First-principles data

MgSnTe2 [R-3m]
functional: HSE06 with spin–orbit coupling
ni at 300 K: 7.8e+18 cm⁻³
ni at 600 K: 1.9e+19 cm⁻³
ni at 900 K: 3.6e+19 cm⁻³

BiIrSe [P213]
functional: r2SCAN with spin–orbit coupling
remark: The undoped crystal's own electrons and holes change the coefficient by 10 μV/K or more up to 10¹⁸ per cm³ at 600 K and up to 10¹⁹ at 900 K, and the second set's often at heavier doping and lower temperature too. Those values hang on the gap, and on giving electrons and holes the same relaxation time. r2SCAN usually makes a gap too narrow. HSE06 gives these bands a gap of 1.00 eV
ni at 300 K: 1.4e+14 cm⁻³
ni at 600 K: 2.3e+17 cm⁻³
ni at 900 K: 4.3e+18 cm⁻³

NaP15 [P-1]
functional: r2SCAN with spin–orbit coupling
ni at 900 K: 3.3e+16 cm⁻³

GeTe₂ [I4̄2d, No. 122]
functional: r2SCAN with spin–orbit coupling
remark: The undoped crystal's own electrons and holes change the coefficient by 10 μV/K or more up to 10¹⁹ per cm³ at 600 K and up to 10²⁰ at 900 K, and the second set's often at heavier doping and lower temperature too. Those values, of which some even have their sign reversed, hang on the gap, and on giving electrons and holes the same relaxation time. r2SCAN usually makes a gap too narrow. HSE06 gives these bands a gap of 0.61 eV
ni at 300 K: 8.1e+16 cm⁻³
ni at 600 K: 2.8e+18 cm⁻³
ni at 900 K: 1.4e+19 cm⁻³

CuInTeS [Cc, No. 9]
functional: HSE06 with spin–orbit coupling
ni at 600 K: 8.2e+14 cm⁻³
ni at 900 K: 4.6e+16 cm⁻³

NbP [I4₁md, No. 109]
functional: r2SCAN with spin–orbit coupling
remark: The undoped crystal's own electrons and holes change the coefficient by 10 μV/K or more up to 10²⁰ per cm³ at 300 K, up to 10²⁰ at 600 K and up to 10²¹ at 900 K, and the second set's often at heavier doping and lower temperature too. Those values, of which some even have their sign reversed, hang on the overlap, and on giving electrons and holes the same relaxation time. r2SCAN can close a real gap. HSE06 gives these bands no gap
ni at 300 K: 5.7e+19 cm⁻³
ni at 600 K: 1.4e+20 cm⁻³
ni at 900 K: 2.9e+20 cm⁻³

InGaAs2 [I-42d]
functional: r2SCAN with spin–orbit coupling
remark: The undoped crystal's own electrons and holes change the coefficient by 10 μV/K or more up to 10¹⁸ per cm³ at 600 K and up to 10¹⁹ at 900 K, and the second set's often at heavier doping and lower temperature too. Those values, of which some even have their sign reversed, hang on the gap, and on giving electrons and holes the same relaxation time. r2SCAN usually makes a gap too narrow. HSE06 gives these bands a gap of 0.80 eV
ni at 300 K: 3e+14 cm⁻³
ni at 600 K: 6.8e+16 cm⁻³
ni at 900 K: 5.8e+17 cm⁻³

Hf₂ZrNi₄Sb₄ [I4̄2m, No. 121]
functional: HSE06 with spin–orbit coupling
ni at 600 K: 3.5e+16 cm⁻³
ni at 900 K: 1.2e+18 cm⁻³

SmBi₂O₄Cl [P4/mmm, No. 123]
functional: r2SCAN with spin–orbit coupling
ni at 900 K: 3.9e+15 cm⁻³

InSbS [Cm]
functional: HSE06 with spin–orbit coupling
ni at 600 K: 2.6e+14 cm⁻³
ni at 900 K: 2.7e+16 cm⁻³

Ca₆Si₂O [Fm3̄m, No. 225]
functional: r2SCAN with spin–orbit coupling
remark: The undoped crystal's own electrons and holes change the coefficient by 10 μV/K or more up to 10¹⁹ per cm³ at 600 K and up to 10²⁰ at 900 K, and the second set's often at heavier doping and lower temperature too. Those values, of which some even have their sign reversed, hang on the gap, and on giving electrons and holes the same relaxation time. r2SCAN usually makes a gap too narrow. HSE06 gives these bands a gap of 0.73 eV
ni at 300 K: 7.9e+15 cm⁻³
ni at 600 K: 2e+18 cm⁻³
ni at 900 K: 1.6e+19 cm⁻³

La2HfN2S2 [I4/mmm]
functional: r2SCAN with spin–orbit coupling
remark: The undoped crystal's own electrons and holes change the coefficient by 10 μV/K or more up to 10¹⁸ per cm³ at 900 K, and the second set's often at heavier doping and lower temperature too. Those values hang on the gap, and on giving electrons and holes the same relaxation time. r2SCAN usually makes a gap too narrow. HSE06 gives these bands a gap of 1.62 eV
ni at 600 K: 2.2e+15 cm⁻³
ni at 900 K: 1.3e+17 cm⁻³

CuNb₃O₈ [P2₁/c, No. 14]
functional: r2SCAN with spin–orbit coupling
remark: The undoped crystal's own electrons and holes change the coefficient by 10 μV/K or more up to 10¹⁹ per cm³ at 600 K and up to 10²⁰ at 900 K, and the second set's often at heavier doping and lower temperature too. Those values, of which some even have their sign reversed, hang on the gap, and on giving electrons and holes the same relaxation time. r2SCAN usually makes a gap too narrow. HSE06 gives these bands a gap of 1.76 eV; The holes are so heavy that they may hop rather than move in bands, which the calculation assumes
ni at 600 K: 5.9e+17 cm⁻³
ni at 900 K: 1.6e+19 cm⁻³

NbO₂ [P2₁/c, No. 14]
functional: HSE06 with spin–orbit coupling
ni at 600 K: 5.6e+16 cm⁻³
ni at 900 K: 2.4e+18 cm⁻³

Ag₂CdGeS₄ [I4̄2m, No. 121]
functional: HSE06 with spin–orbit coupling
ni at 900 K: 2.1e+15 cm⁻³

Ag₂CdSiSe₂S₂ [Fmm2, No. 42]
functional: r2SCAN with spin–orbit coupling
remark: The undoped crystal's own electrons and holes change the coefficient by 10 μV/K or more up to 10¹⁸ per cm³ at 900 K, and the second set's often at heavier doping and lower temperature too. Those values hang on the gap, and on giving electrons and holes the same relaxation time. r2SCAN usually makes a gap too narrow. HSE06 gives these bands a gap of 1.54 eV
ni at 600 K: 3.1e+15 cm⁻³
ni at 900 K: 1.3e+17 cm⁻³